crystal, system, functional, remark, result
"(001)-(2×1) surface of Ge, clean away from the reaction site", "reaction CH3* + H* → CH4(g) (recombinative desorption) at neighbouring atoms of two dimers in one row (Ge-CH3 and Sn-H), surface cell area 2.56 nm²", r²SCAN+rVV10, not checked against measurements, ΔE to the non-interacting products (reaction energy) 0.32 eV; reaction energy with products still adsorbed 0.34 eV; desorption energy of the gas-phase product -0.02 eV
bare β-Ga2O3(010), "etch step *OH + *OH → *O + H2O(g) (H2O forming from OH and a neighbouring OH; once the site has reacted with 2 HF), 1.37 nm² cell", RPBE//r²SCAN+rVV10, "not checked against measurements; other bonds change too; the initial surface may have a lower form; the surface is metastable, as it has a lower form", "reaction energy (to the separated products, at the best site found) 2.24 eV"
the reaction CHCCC* → CCCC* + H* on Sc/Si-terminated ScSi(010) (axes c < a < b), -, r²SCAN+rVV10//rev-vdW-DF2, not checked against measurements, reaction energy for separately adsorbed reactants and products 0.07 eV
reaction NiO(iPr-dad)* → NiO* + iPr-dad* on Ni(111), "iPr-dad: 1,4-diisopropyl-1,4-diazabutadiene", r²SCAN+rVV10//rev-vdW-DF2, this method puts whole depositions too far uphill; its magnetic state may differ from rev-vdW-DF2's, reaction energy for separately adsorbed reactants and products 0.71 eV
"(001)-(2×1) surface of Ge, clean away from the reaction site", "reaction NH2* → NH* + H* (decomposition of an adsorbed fragment; the group's H moves to a surface Ge atom that is two bonds from its site, and its N atom bonds to a surface Ge atom that is bonded to its site) at neighbouring atoms of two dimers in one row (Ge-NH2 and Ge-H), surface cell area 2.56 nm²", rev-vdW-DF2//r²SCAN+rVV10, "not checked against measurements; a state with two lone dangling bonds may have a lower, spin-polarized form; its electronic state is in doubt", energy change of the reaction 1.15 eV
surface reaction Ta(CH3O)4(NH)* → Ta(CH3O)3(NH)* + CH3O* on the N termination of ε-phase TaN(10-11), -, r²SCAN+rVV10//rev-vdW-DF2, this method puts whole depositions too far uphill, reaction energy for separately adsorbed reactants and products -1.18 eV
"OH-terminated α-quartz SiO2(0001) (geminal silanols, 9.7 OH/nm²)", "etch step (*O)2SiF2 + HCl(g) + NH3(g) → (*O)SiClF2 + *OH + NH3(g) (HCl breaking the Si-O back bond, with NH3 as the proton's relay), 1.44 nm² supercell", HSE06-D3(BJ)//r²SCAN+rVV10 with a ωB97M-V cluster correction, not checked against measurements, ΔE_rxn with reactants and products at infinite separation 0.70 eV; energy change on forming the adsorbed products from the separated reactants 0.19 eV
BH3(ads) → BH2(ads) + H(ads) on acetylacetonate-covered Rh(211) (1.7 ligands/nm²), "1.78 nm² cell, acac: acetylacetonate", optB88-vdW//rev-vdW-DF2, not checked against measurements; an adsorbed state may be short-lived, reaction energy for separately adsorbed reactants and products -0.32 eV
reaction acac* → CH3CCHC(CH3)O* + O* on Al/Cu-terminated η2-CuAl(001) (axes b < c < a), acac: acetylacetonate, r²SCAN+rVV10//rev-vdW-DF2, not checked against measurements, reaction energy for separately adsorbed reactants and products -0.32 eV
β-Si3N4(0001) with 6.0 OH and 6.0 NH per nm², "etch step (*N)2Si(OH)2 + H2O(g) + H2O(g) → (*N)Si(OH)3 + *NH + H2O(g) (H2O breaking the Si-N back bond, with a second H2O as the proton's relay; once the site has reacted with 1 H2O; the site also has a dative bond to *NH2), 1.50 nm² cell", r²SCAN+rVV10, "not checked against measurements; includes the relief of any strain from the step before; the surface is metastable, as it has a lower form", ΔE_rxn with reactants and products at infinite separation 0.05 eV; energy change on forming the adsorbed products from the separated reactants -0.44 eV
Si30C10O55H30 model of organosilicate glass (SiCOH) with a methyl-to-silicon ratio of 1:3, "reaction Si-CH3 + CH3OH → Si-OCH3 + CH4 of one molecule with one Si-CH3 bond, scissile bond of 1.83 Å chosen to give a low-energy transition structure, attacked Si center bearing 3 O and 1 C, departing C bearing 3 H and 1 Si, angled 108°, 112° and 113° from that bond", r²SCAN on r²SCAN+rVV10 geometries, the same calculation in r2SCAN+rVV10 missed its lab check on reaction energies; the glass is a bond-switching model, "ΔE_rxn (vs. free molecule + empty glass, by-product removed to the gas phase, negative = favourable) -1.24 eV"
reaction Ir(EtCp)* + O* → Ir(cyclo[C(CH2CH2)CHCHCHCH])* + OH* on Ir(100), -, r²SCAN+rVV10//rev-vdW-DF2, "this method puts whole depositions too far uphill; an adsorbate's ring lies on the surface, and has nearly left its metal", reaction energy for separately adsorbed reactants and products -0.67 eV
the reaction CH2CHCCH* → CH2CHCC* + H* on Al-terminated Ni2Al3(10-11), -, rev-vdW-DF2, not checked against measurements, reaction energy for separately adsorbed reactants and products 0.40 eV
reaction Ru(PhEt)(chd)* + O* → Ru(PhEt)* + cyclo[CH(O)CH2CH2CHCHCH]* on Ru(10-11), "PhEt: ethylbenzene, chd: 1,3-cyclohexadiene", rev-vdW-DF2, "this method puts whole depositions too far uphill; an adsorbed state has a lower form, perhaps behind a barrier", reaction energy for separately adsorbed reactants and products -1.96 eV
reaction Al(CH3CH(CH2)CH3)* → Al* + CH3CH(CH2)CH3* on Al-terminated D023-ZrAl3(110), -, r²SCAN+rVV10//rev-vdW-DF2, this method puts whole depositions too far uphill, reaction energy for separately adsorbed reactants and products 0.07 eV
"(2×1)-reconstructed Si(100) with OH/H-capped dimers (one of each per dimer), every OH on the same side of the row", "etch step (*Si)2(*SiH)Si(OH) + HBr(g) → (*Si)2SiBr(OH) + *SiH2 (HBr breaking the Si-Si dimer bond), surface unit cell of 1.18 nm²", ωB97M-V//r²SCAN+rVV10, "not checked against measurements; the surface is metastable, as it has a lower form", E(product) − E(separated reactants) -1.15 eV
surface decomposition of HCN* to CN* + H* on the Al termination of NiAl(100), -, rev-vdW-DF2, not checked against measurements, reaction energy for separately adsorbed reactants and products 0.20 eV
reaction Cu(hfac)(cod)* + H* → Cu(cod)* + Hhfac* on Al/Cu-terminated θ-CuAl2(101), "Hhfac: hexafluoroacetylacetone (enol), cod: 1,5-cyclooctadiene, hfac: hexafluoroacetylacetonate", rev-vdW-DF2, this method puts whole depositions too far uphill, reaction energy for separately adsorbed reactants and products 0.09 eV
fluorinated α-Al2O3(0001) with 10.2 F/nm², "ligand transfer F* + Al(CH3)3 → CH3* + AlF(CH3)2, which hands CH3 to a top Al atom (originally bonded to 2 O and 2 F; already with 2 CH3 in place of as many F), surface unit cell of 1.37 nm²", rev-vdW-DF2//r²SCAN+rVV10, not checked against measurements; other bonds change too; the product has a lower form; the starting surface has a lower form, ΔE (separated reactants → separated products) 3.04 eV; desorption energy of the volatile product 2.26 eV
otherwise clean Si(001)-(2×1) with rebonded SB step edges, "reaction CH3* + H* → CH4(g) (recombinative desorption) at two neighbouring rebonded atoms at a step's foot (Ge-CH3 and Ge-H), surface cell area 4.73 nm²", HSE06-D3(BJ)//r²SCAN+rVV10, "not checked against measurements; a structure isn't fully relaxed; the steps were kept buckled, though a level form with spins is lower in some methods", reaction energy with products still adsorbed 1.08 eV
the reaction cyclo[C(CH3)N(CH3)SiH2N(CH3)]* → SiH2N(C(CH3)(NCH3))(CH3)* on Ni/Si-terminated NiSi(010) (axes b < a < c), -, optB88-vdW//rev-vdW-DF2, not checked against measurements, reaction energy for separately adsorbed reactants and products -0.12 eV
surface reaction cyclo[C(CH2CH3)(SiCl2)CHCHCHCH](ads) → EtCp(ads) + SiCl2(ads) on CoSi2(110) with mixed Co/Si termination, -, optB88-vdW//rev-vdW-DF2, not checked against measurements, reaction energy for separately adsorbed reactants and products 0.05 eV
the reaction HfCp2(NH)Cl* → HfCp2NCl* + H* on Hf/N-terminated HfN(100), -, optB88-vdW//rev-vdW-DF2, this method puts whole depositions too far uphill, reaction energy for separately adsorbed reactants and products 0.10 eV
elementary step SiFN(CH3)2* → N(CH3)2* + SiF* on Ti5Si3(0001) with mixed Si/Ti termination, -, rev-vdW-DF2, not checked against measurements; the program warned about an electronic state, reaction energy for separately adsorbed reactants and products 0.22 eV